formula, space group, functional, remark, top zone-centre optical mode [cm⁻¹]
GaAl4As5, R3m, PET-OMat-S (machine-learned potential), without LO-TO splitting, 375